First-principles data

PET-OMAD-S (machine-learned potential) predicts that Al$_{2}$BAs$_{3}$ [I-4m2] has a G$_{VRH}$ of 47.27 GPa, an aggregate Young's modulus Y (VRH) of 118.9 GPa, an elastic tensor component C$_{11}$ of 148.1 GPa, an elastic tensor component C$_{12}$ of 30.42 GPa, an elastic tensor component C$_{13}$ of 59.20 GPa and an elastic tensor component C$_{33}$ of 147.0 GPa.